Within r2SCAN+U, the (001) surface of Na3CoO3 (P-1) (ending in Na over O) is found to have an outward displacement of the outermost Na atoms relative to the slab centre of -0.14 Å.
Within r2SCAN meta-GGA, a dilute Ir impurity in copper (remark: it replaces Cu) is found to have a solution energy E<sub>sol</sub> (elemental solute reference) of 0.25 eV, an E<sub>sol</sub> at the solubility limit of 0.25 eV, a volume change of 3.7 Å³ per solute atom and a vacancy–solute binding energy at the most strongly binding neighbor site of -0.12 eV.
The (10-10) facet of MgIrAsO<sub>6</sub> (P-31c) (outermost layer AsO<sub>2</sub> (out of IrAsO<sub>4</sub>), subsurface IrO<sub>2</sub> (out of IrAsO<sub>4</sub>) and Mg<sub>2</sub>O<sub>4</sub>) was studied in r2SCAN meta-GGA, where its workfunction equals 6.5 eV.
Se on P's site in CdAsP (I212121) was studied in DD-RSH-CAM, where its charge-state transition level (0/+) referenced to the VBM equals 1.14 eV and its charge-state transition level (0/+) under the CBM equals 0.01 eV.
A pair made of O-site C and a native Ga interstitial in beta-gallium sesquioxide (C2/m) was studied in HSE06 hybrid DFT, where its metastable charge-state transition level (4+/5+) referenced to the VBM equals 1.88 eV, its metastable charge-state transition level (4+/5+) under the CBM equals 2.30 eV, its metastable charge-state transition level (3+/4+) referenced to the VBM equals 1.31 eV, its metastable charge-state transition level (3+/4+) under the CBM equals 2.88 eV, its metastable charge-state transition level (2+/3+) referenced to the VBM equals 2.18 eV and its metastable charge-state transition level (2+/3+) under the CBM equals 2.01 eV.
Within HSE06 hybrid DFT, the (101) facet of ZrCuSiAs-type LaMnAsO (P4/nmm) (outermost layer La, subsurface MnO, from the bulk band edges) is found to have a conduction band minimum below the vacuum level of 1.3 eV.
A missing B atom in BaHf(BO<sub>3</sub>)<sub>2</sub> (R-3c) was studied in r2SCAN with HSE06 band edges (remark: further charges may be stable), where its ZPL energy for electron capture by the -2 charge state equals 3.83 eV, its lattice relaxation energy for electron capture by the -2 charge state equals 1.27 eV, its mean phonon energy E<sub>ph</sub> for capture of an electron by the -2 charge state equals 64 meV, its lower limit on the Huang–Rhys factor for electron capture by a center of charge -2 equals 19.9, its classical barrier for electron capture by multiphonon emission at a center of charge -2 equals 1.29 eV and its photoluminescence peak energy for radiative recombination of a conduction-band electron with the defect in charge state -2 equals 2.56 eV.
Within r2SCAN+rVV10, BaMnBiF (P4/nmm) is found to have a net spin moment of 0.0 μB/atom.
Within HSE06 hybrid DFT, a pair made of Al-site Ga and Al-site Ti in α-aluminum(III) oxide (R-3c) is found to have a metastable charge-state transition level (2-/-) referenced to the VBM of 7.88 eV, a metastable charge-state transition level (2-/-) under the CBM of 0.23 eV, a metastable charge-state transition level (3-/2-) referenced to the VBM of 7.72 eV and a metastable charge-state transition level (3-/2-) under the CBM of 0.39 eV.
Within r2SCAN with HSE06 band edges, Al-site Mg in ordered Ga<sub>0.25</sub>Al<sub>0.75</sub>As (P-43m) (in the growth limit that most favours this defect) is found to have an energy of defect formation with the Fermi level at the gap centre of 0.44 eV.
Interstitial Dy in Dy2OS2 (P21/c) (in the growth that favours it most) was studied in r2SCAN with HSE06 band edges (remark: further charges may be stable), where its formation energy E<sub>f</sub> of the defect with charge +3 for a Fermi level at the top of the valence band equals -0.80 eV, its formation energy E<sub>f</sub> of the defect with charge +2 for a Fermi level at the top of the valence band equals 1.37 eV, its formation energy E<sub>f</sub> of the defect with charge +1 for a Fermi level at the top of the valence band equals 3.92 eV, its formation energy E<sub>f</sub> of the defect with charge 0 for a Fermi level at the top of the valence band equals 6.43 eV and its formation energy E<sub>f</sub> of the defect with charge -1 for a Fermi level at the top of the valence band equals 10.02 eV.
Within HSE06 hybrid DFT, S on O's site next to W on Hf's site in monoclinic HfO2 (P21/c) (remark: some electrons of S_O–W_Hf(-4) may be the host's own; a level of S_O–W_Hf may be missing) is found to have a total magnetization for charge state q = -4 of 0 μ_B.
Within r2SCAN meta-GGA, the (001) surface of β′-MoO3 (P21/c) (ending in half a plane of O over Mo2O3, O, O, Mo2O3 and 4 O, from the bulk band edges) is found to have an IP of 8.2 eV. Measurements on MoO3 (Pnma) find an ionisation energy of 9.5 eV.
O-site N in AgZnAsO<sub>4</sub> (I-4) (in equilibrium with the competing phases the host would decompose into) was studied in r2SCAN with HSE06 band edges, where its formation energy E<sub>f</sub> of the defect with charge +1 for a Fermi level at the top of the valence band equals 4.34 eV, its formation energy E<sub>f</sub> of the defect with charge 0 for a Fermi level at the top of the valence band equals 4.08 eV and its formation energy E<sub>f</sub> of the defect with charge -1 for a Fermi level at the top of the valence band equals 5.80 eV.
Within HSE06 hybrid DFT, Al on Y's site next to Ge on Y's site in cubic Y2O3 (Ia-3) (remark: some electrons of Al_Y–Ge_Y(-3) may be the host's own) is found to have a charge-state transition level (3-/-) referenced to the VBM of 5.28 eV and a charge-state transition level (3-/-) under the CBM of 0.37 eV.
A missing Se atom (v_{Se}) in Cu2HgSnTe2Se2 (C2) (growth conditions giving the lowest defect formation energy) was studied in r2SCAN+rVV10 with HSE06 band edges, where its energy of defect formation with the Fermi level at the gap centre equals 0.90 eV.
A neutral W vacancy in Gd2WO6 (P212121) (W-rich) was studied in r2SCAN meta-GGA, where its formation energy equals 14.8 eV.
The (001) facet of BeCdGe<sub>2</sub>P<sub>4</sub> (I-4) (outermost layer half a plane of CdGe, subsurface 2 P, from the bulk band edges) was studied in r2SCAN meta-GGA, where its IP equals 4.6 eV.
Within r2SCAN with HSE06 band edges, Ta-site Nd in tantalum oxide nitride (C2/m) (4i site, fractional coordinates 0.1, 0, 0.21, growth regime where this defect forms most readily) is found to have an energy of defect formation with the Fermi level at the gap centre of 5.30 eV.
Al on B's site next to Be on B's site in h-BN (P63/mmc) was studied in HSE06 hybrid DFT (remark: some electrons of Al_B(-2) may be the host's own), where its association energy (n-type limit, E<sub>F</sub> = E<sub>c</sub>, isolated defects minus complex) equals -0.70 eV.
Within r2SCAN+rVV10 with HSE06 band edges, Se-site N in CsErZnSe<sub>3</sub> (Cmcm) (Wyckoff 4c, x = 0, y = 0.95, z = 0.25) (remark: further charges may be stable) is found to have a number of singly occupied orbitals in the 0 charge state of 1 and a number of singly occupied orbitals in the -1 charge state of 0.00.
Within r2SCAN with HSE06 band edges, a native Al interstitial in aluminium nitride (Fm-3m) (in the growth limit that most favours this defect) (remark: further charges may be stable) is found to have a formation energy E<sub>f</sub> of the defect with charge -3 for a Fermi level at the top of the valence band of 32.04 eV.
The (010) facet of cesium fluorosulfonate (P2<sub>1</sub>/c) (outermost layer half a plane of O, subsurface S, Cs, OF, OF, Cs, S and 4 O, from the bulk band edges) was studied in r2SCAN meta-GGA, where its IP equals 7.6 eV.
N on O's site in YScO3 (Pnma) (site 8d at 0.19 0.57 0.69) was studied in r2SCAN with HSE06 band edges, where its emission linewidth at 300 K for electron capture by the 0 charge state equals 0.67 eV.